DFT results

(10$\bar{1}$0) Gd$_{3}$CoAl$_{3}$Si$_{2}$ surface (#189)
functional: DFT (r2SCAN)
remark: on (10−10), next to Gd
activation barrier E$_{a}$ for H$_{2}$(ads) dissociation calculated with the r2SCAN functional: 0.27 eV
r2SCAN E$_{act}$ for surface dissociation of H$_{2}$ (gas-phase initial state): 0.01 eV
r2SCAN TS energy for H$_{2}$ dissociation relative to the gas-phase molecule and clean surface: 0.01 eV

(11$\bar{2}$1) NbMnSi surface (#189)
functional: DFT (r2SCAN)
remark: on the MnSi side of (11−21), nearest to Nb
activation barrier E$_{a}$ for H$_{2}$(ads) dissociation calculated with the r2SCAN functional: 0.03 eV
r2SCAN TS energy for H$_{2}$ dissociation relative to the gas-phase molecule and clean surface: -0.59 eV

(210) NbRhP surface (#62)
functional: DFT (r2SCAN)
remark: on (210), next to Nb and Rh
activation barrier E$_{a}$ for H$_{2}$(ads) dissociation calculated with the r2SCAN functional: 0.18 eV
r2SCAN TS energy for H$_{2}$ dissociation relative to the gas-phase molecule and clean surface: -0.21 eV
dissociative chemisorption energy of H$_{2}$ with fragments on neighbouring sites at the r²SCAN level: -0.75 eV

(10$\bar{1}$4) HfAl$_{8}$C$_{7}$ surface (#166)
functional: DFT (r2SCAN)
remark: on (10−14), next to Al
activation barrier E$_{a}$ for H$_{2}$(ads) dissociation calculated with the r2SCAN functional: 0.37 eV
r2SCAN E$_{act}$ for surface dissociation of H$_{2}$ (gas-phase initial state): 0.273 eV
r2SCAN TS energy for H$_{2}$ dissociation relative to the gas-phase molecule and clean surface: 0.27 eV